Compound	Case	Method	Remark	non-dissociative adsorption energy (negative if bound) [eV]
bare Mo(110)	tricarbonyl(cycloheptatriene)molybdenum adsorbed on a full inhibitor layer of butylphosphonic acid (bound by BuPO3H2 → PC4H10O3* + ½ H2; 5.9 per nm²), 1.54 nm² cell	optB88-vdW//r²SCAN+rVV10	not checked against measurements	-0.63